LaTh₃Zn₂ (#42) was studied in PBEsol, where its volume equals 25.9 Å^3/atom.
Mg₂Zn₂S₃Se(112̄0) surface (#156) (9.8-Å-thick slab) was studied in r²SCAN, where its ionisation energy equals 6.21 eV.
Within LDA, InAlN2 (P3m1) is found to have a calculated max. energy gap near E_F of 0.725 eV and a calculated highest occupied to lowest unoccupied eigenvalue gap of 0.725 eV. Measurements on Al0.5In0.5N (alloy, wurtzite, P63mc) find an optical gap of 2.56 eV (film, sputtered on sapphire, degenerate n-type 10^20-10^21 cm-3, Burstein-Moss shifted).
A film with its surfaces parallel to the (0001) planes of Cu₂Al₃ (film thickness ~10 Å) was studied in PBEsol, where its workfunction equals 4.21 eV.
Within LDA, an atomically thin sheet of r-boron nitride (1 monolayer) is found to have an electron affinity χ of 1.45 eV. In experiments on BN (cubic, F-43m), the electron affinity is -0.3 eV.
Cu substituting for Mg (site 1 of 4) in Mg4GeSiO8 (Ima2) (1 in 8) was studied in LDA (remark: doubtful), where its total magnetization of the cell equals 1 Bohr magnetons.
PuNi3-type ThFe3 (R-3m) was studied in r²SCAN, where its cell length a equals 5.194 angstrom and its unit cell dimension c equals 25.25 angstrom. In the lab, it shows a = 5.21 Å (hexagonal).
Within PBE+D3(BJ), an atomically thin sheet of ZnCd₃Se₄ (#121) (2-layer) is found to have a directional harmonic mean hole mass ⟨1/m_h*⟩⁻¹ of 0.554 m_e.
The (11-20) surface of NaCrS2 (P-3m1) (7.0 Å film) was studied in HSE03, where its electron affinity χ equals 3.87 eV.
Mg₂SnSiN₄(100) surface (#82) (4.7-Å-thick slab) was studied in LDA, where its electron affinity χ equals 3.71 eV.
Within r2SCAN+rVV10, Sb_W in WMoS₃Te (#156) (site fraction 1/4) (remark: doubtful) is found to have a total magnetization of the cell of 0.252 Bohr magnetons and a largest on-site spin moment of 0.065 Bohr magnetons.
Within PBE, zinc-blende gallium arsenide is found to have a cell length a of 5.748 angstrom. In the lab, it shows a = 5.653 Å (zincblende, 300 K).
Within PBE, rock-salt lanthanum monoselenide(110) surface (8.5-Å-thick slab) (remark: doubtful: it includes the strain energy of another functional's geometry) is found to have a surface energy of 0.94 J/m^2.
Within PBE+D3(BJ), an atomically thin sheet of 3R-molybdenum diselenide (4-layer) (remark: doubtful) is found to have an ionisation energy of 4.77 eV.
rock-salt tin monoselenide(001) surface (#225) (9.1-Å-thick slab) was studied in PBE, where its ⟨d_NN⟩ equals 2.925 angstrom, its extent of the slab's atomic coordinates along the surface normal equals 5.892 angstrom and its shortest interatomic contact equals 2.904 angstrom.
KLaHf₂O₆(100) surface (#121) (8.5-Å-thick slab) was studied in PBE (remark: doubtful: it includes the strain energy of another functional's geometry), where its surface energy equals 1.16 J/m^2.